Computed values

- Ti4BC2 (space group Cmcm): r²SCAN (remark: metallic, and in good metals electrons carry most of the heat) ratio of bulk modulus to shear modulus 1.56, speed of longitudinal sound waves 9.11 km s⁻¹, sound velocity vT (shear mode) 5.36 km s⁻¹, mean acoustic wave velocity 5.94 km s⁻¹, Debye temperature 782 K, amorphous limit of the lattice thermal conductivity 2.2 W/(m K)
- NbNi4Ru (space group F-43m): r²SCAN (remark: metallic, and in good metals electrons carry most of the heat) ratio of bulk modulus to shear modulus 1.96, speed of longitudinal sound waves 6.44 km s⁻¹, sound velocity vT (shear mode) 3.55 km s⁻¹, mean acoustic wave velocity 3.95 km s⁻¹, Debye temperature 514 K, amorphous limit of the lattice thermal conductivity 1.4 W/(m K)